Crystal & Space group & Case & Method & Remark & Density of states within about 0.4 eV of the Fermi level [states/eV per atom] \\
\hline
Si8C7Ge & Pm, monoclinic & +2.4% uniaxial strain parallel to [001] & DFT (PBEsol) & - & 0.077 \\
Nb2S2SeTe & P3m1, trigonal & P3m1 ordering, 31% unlike pairs & optB86b-vdW & doubtful & 0.763 \\